Benchmark for AlB2-type GdB2

Density: calculated: PBEsol 8.236 g/cm³; r²SCAN 7.96 g/cm³; PBE 7.99 g/cm³ | expt.: 7.92 g/cm³ (hexagonal); 7.96 g/cm³ (AlB2 type, calculated from lattice constants)
Lattice constant c: calculated: PBEsol 3.904 Å | expt.: 3.933 Å (AlB2 type); 3.94 Å (AlB2 type); 3.936 Å (AlB2 type, X-ray powder diffraction)
Lattice constant a: calculated: PBEsol 3.266 Å | expt.: 3.315 Å (AlB2 type, X-ray powder diffraction); 3.318 Å (hexagonal)